DFT results

crystal & space group & theory & bulk over shear modulus & longitudinal sound speed [km/s] & transverse sound speed [km/s] & mean sound speed [km/s] & Debye temperature [K] & minimum lattice thermal conductivity [W/(m K)] \\
\hline
SrGeTeO6 & P-31c, #163 & r2SCAN & 1.99 & 5.97 & 3.27 & 3.65 & 456 & 1.2 \\
Na2H2P2O6·6H2O & C2/c & r2SCAN+rVV10 & 2.06 & 5.32 & 2.89 & 3.22 & 463 & 1.4 \\